{"formula": "SrCaAuAg", "sg": "#216", "case": "(110) slab, 10.5 Å film", "xc": "WC", "remark": "doubtful", "mean density of states in a window of roughly ±0.2 eV centred on EF [states/eV per atom]": 0.752}
{"formula": "Au5Ag", "case": "(10-10)-oriented film, about 9 Å thick ({11-20} on the underlying hexagonal axes), with Mg for the outermost Au", "xc": "PBEsol", "remark": "doubtful", "mean density of states in a window of roughly ±0.2 eV centred on EF [states/eV per atom]": 0.370}
{"formula": "AgCu3", "sg": "#123", "case": "(110) slab, 7.6 Å film", "xc": "HSE06", "remark": "doubtful", "mean density of states in a window of roughly ±0.2 eV centred on EF [states/eV per atom]": 0.270}
{"formula": "TaSn2", "sg": "Fddd", "case": "(010) surface, 7.3 Å film", "xc": "PBEsol", "mean density of states in a window of roughly ±0.2 eV centred on EF [states/eV per atom]": 0.681}
{"formula": "La3V2N6", "sg": "#139", "case": "(101) slab, 7.6 Å film", "xc": "r2SCAN", "mean density of states in a window of roughly ±0.2 eV centred on EF [states/eV per atom]": 0.239}
{"formula": "MgZrSn", "case": "(001) film, about 8 Å thick (on the ordered crystal's own axes), with Si for the outermost Sn", "xc": "PBEsol", "remark": "doubtful", "mean density of states in a window of roughly ±0.2 eV centred on EF [states/eV per atom]": 1.232}
{"formula": "ZrGa2Al", "sg": "#119", "case": "(100) slab, 5.8 Å film", "xc": "MS-B86bl", "mean density of states in a window of roughly ±0.2 eV centred on EF [states/eV per atom]": 0.775}
{"formula": "YNi2Ga", "sg": "#194", "xc": "r2SCAN", "mean density of states in a window of roughly ±0.2 eV centred on EF [states/eV per atom]": 0.549}